Simulation summary

r2SCAN predicts that an O atom (bonded to 1 In, 2 Ga and 1 Zn; 2.80 Å from the defect) at an O vacancy holding one H (charge +1; as H on metal; the missing O was bonded to 2 Ga and 1 Zn; nearest metals Ga at 1.8 Å, Zn at 2.0 Å, Ga at 2.8 Å, In at 2.9 Å and In at 3.4 Å) in InGaZnO₄ in the amorphous state (remark: not checked against measurements; a learned potential made the glass; includes a lasting rearrangement of the glass; without the cell's charged background, about 0.2 eV higher per unit of positive charge; with the core hole its sign may differ) has an initial-state O 1s core-level shift (CLS) from the mean O binding energy in the defect-free film of 0.27 eV and an initial-state chemical shift of the O 1s XPS binding energy from the same atom's defect-free value of -0.07 eV.

r2SCAN predicts that an O atom (bonded to 2 In and 1 Ga; 2.69 Å from the defect) at an O vacancy (charge 0; the missing O was bonded to 1 Ga and 2 Zn; nearest metals Ga at 1.6 Å, Zn at 1.7 Å, Zn at 1.8 Å, In at 3.0 Å and Ga at 3.4 Å) in amorphous In-Ga-Zn oxide (In:Ga:Zn = 5:1:3) (remark: not checked against measurements; a learned potential made the glass; with the core hole its sign may differ) has an initial-state O 1s core-level shift (CLS) from the mean O binding energy in the defect-free film of 0.30 eV and an initial-state chemical shift of the O 1s XPS binding energy from the same atom's defect-free value of -0.12 eV.